{"compound": "BPd4Sr (10-11)", "space_group": "#191", "method": "r2SCAN", "γ_surf [J/m2]": 1.34}
{"compound": "hcp Cd (0001)", "space_group": "#194", "method": "r2SCAN", "γ_surf [J/m2]": 0.30, "experiment": "Cd (phase not stated): mean surface energy = 0.67 J/m² (573 K)"}